First-principles data

According to PET-OMAD-S+D3(BJ) (machine-learned potential), GaAl₂PSb₂ in Cm (remark: without LO-TO splitting) has a highest-frequency Γ mode without LO–TO splitting of 419 cm⁻¹.

At the PET-OMat-S (machine-learned potential) level, TiMnIrSn in F4̄3m (remark: without LO-TO splitting) shows a highest-frequency Γ mode without LO–TO splitting of 230 cm⁻¹.

According to bond-order (force field), CdZn₂Te₃ in Imm2 (remark: without LO-TO splitting) has a highest-frequency Γ mode without LO–TO splitting of 240 cm⁻¹.

According to EAM (force field), Ti₃WNi₂ in P4/mmm (remark: doubtful: it relaxed to a cell whose proportions differ from the given one's by over 8%; without LO-TO splitting) has a highest-frequency Γ mode without LO–TO splitting of 264 cm⁻¹.